DFT results

## Pd1 Sn1 Tb1 [#189], (11-21) surface
r²SCAN results
r2SCAN molecular adsorption energy of H2S: -0.71 eV

## BaYF5 [C2/c]
HSE results
calculated smallest valence-to-conduction band separation at the same k-point: 9.59 eV